First-principles data

At the r2SCAN+U+rVV10 level, SrFe₂Cl₈ (C2/c, #15) shows an electric field gradient (EFG) Vzz at strontium nuclei of 3.46 ×10²¹ V/m², a quadrupole asymmetry parameter for strontium of 0.93, a modulus of the strontium nuclear quadrupole coupling e²Qq/h of 25.5 MHz, a highest nuclear quadrupole resonance frequency of strontium of 3.94 MHz, an electric field gradient (EFG) Vzz at iron nuclei of -5.66 ×10²¹ V/m² and a quadrupole asymmetry parameter for iron of 0.68.
According to DFT-r2SCAN, CaNi₂In₃ (Cmcm, #63) has an electric field gradient (EFG) Vzz at calcium nuclei of -2.99 ×10²¹ V/m², a quadrupole asymmetry parameter for calcium of 0.18, a modulus of the calcium nuclear quadrupole coupling e²Qq/h of 2.95 MHz, a highest nuclear quadrupole resonance frequency of calcium of 0.630 MHz, an electric field gradient (EFG) Vzz at nickel nuclei of 1.03 ×10²¹ V/m² and a quadrupole asymmetry parameter for nickel of 0.01.
At the r2SCAN+U level, FeSb₃(PO₄)₆ (R3, #146) shows an electric field gradient (EFG) Vzz at iron nuclei of 0.24 ×10²¹ V/m² and a quadrupole asymmetry parameter for iron of 0.00.
At the DFT-r2SCAN level, Sc₂OsZn (P4/mmm, #123) shows an electric field gradient (EFG) Vzz at scandium nuclei of 0.39 ×10²¹ V/m², a quadrupole asymmetry parameter for scandium of 0.00, a modulus of the scandium nuclear quadrupole coupling e²Qq/h of 2.07 MHz, a highest nuclear quadrupole resonance frequency of scandium of 0.443 MHz, an electric field gradient (EFG) Vzz at zinc nuclei of -0.52 ×10²¹ V/m² and a quadrupole asymmetry parameter for zinc of 0.00.
At the r2SCAN+rVV10 level, C₂H₂BNF₄ (P2₁, #4) shows an electric field gradient (EFG) Vzz at boron nuclei of 0.93 ×10²¹ V/m², a quadrupole asymmetry parameter for boron of 0.04, a modulus of the boron nuclear quadrupole coupling e²Qq/h of 0.909 MHz, a highest nuclear quadrupole resonance frequency of boron of 0.455 MHz, an electric field gradient (EFG) Vzz at nitrogen nuclei of -3.23 ×10²¹ V/m² and a quadrupole asymmetry parameter for nitrogen of 0.73.
According to DFT-r2SCAN, Mg₃Ga₂Cr₁₂Se₂₄ (I4̄m2, #119) has an electric field gradient (EFG) Vzz at gallium nuclei of -2.25 ×10²¹ V/m², a quadrupole asymmetry parameter for gallium of 0.60, a modulus of the gallium nuclear quadrupole coupling e²Qq/h of 9.30 MHz and a highest nuclear quadrupole resonance frequency of gallium of 4.92 MHz.
According to DFT-r2SCAN, Y₅PdAl₄ (P4/mmm, #123) has an electric field gradient (EFG) Vzz at palladium nuclei of -3.56 ×10²¹ V/m², a quadrupole asymmetry parameter for palladium of 0.00, a modulus of the palladium nuclear quadrupole coupling e²Qq/h of 56.9 MHz and a highest nuclear quadrupole resonance frequency of palladium of 17.1 MHz.
According to DFT-r2SCAN, Ni₅Ir₂Zn (Fmm2, #42) has an electric field gradient (EFG) Vzz at zinc nuclei of -1.96 ×10²¹ V/m², a quadrupole asymmetry parameter for zinc of 0.76, a modulus of the zinc nuclear quadrupole coupling e²Qq/h of 5.79 MHz and a highest nuclear quadrupole resonance frequency of zinc of 1.59 MHz.
At the DFT-r2SCAN level, BaPdCuSn₂ (P4/nmm, #129) shows an electric field gradient (EFG) Vzz at barium nuclei of 4.06 ×10²¹ V/m², a quadrupole asymmetry parameter for barium of 0.00, a modulus of the barium nuclear quadrupole coupling e²Qq/h of 23.2 MHz, a highest nuclear quadrupole resonance frequency of barium of 11.6 MHz, an electric field gradient (EFG) Vzz at palladium nuclei of -1.72 ×10²¹ V/m² and a quadrupole asymmetry parameter for palladium of 0.00.
According to DFT-r2SCAN, Sc₂CoGaC (P4/mmm, #123) has an electric field gradient (EFG) Vzz at scandium nuclei of -8.56 ×10²¹ V/m², a quadrupole asymmetry parameter for scandium of 0.23, a modulus of the scandium nuclear quadrupole coupling e²Qq/h of 45.6 MHz, a highest nuclear quadrupole resonance frequency of scandium of 9.71 MHz, an electric field gradient (EFG) Vzz at cobalt nuclei of -11.2 ×10²¹ V/m² and a quadrupole asymmetry parameter for cobalt of 0.03.
At the DFT-r2SCAN level, CeCu₂NpO₂S₂ (P4mm, #99) shows an electric field gradient (EFG) Vzz at copper nuclei of 0.67 ×10²¹ V/m², a quadrupole asymmetry parameter for copper of 0.35, a modulus of the copper nuclear quadrupole coupling e²Qq/h of 3.56 MHz, a highest nuclear quadrupole resonance frequency of copper of 1.82 MHz, an electric field gradient (EFG) Vzz at oxygen nuclei of 0.85 ×10²¹ V/m² and a quadrupole asymmetry parameter for oxygen of 0.46.
At the DFT-r2SCAN level, Zr4Ti2In3N3 (C2/c) shows an electric field gradient (EFG) Vzz at titanium nuclei of 1.55 ×10²¹ V/m², a quadrupole asymmetry parameter for titanium of 0.38, a modulus of the titanium nuclear quadrupole coupling e²Qq/h of 9.25 MHz and a highest nuclear quadrupole resonance frequency of titanium of 1.95 MHz.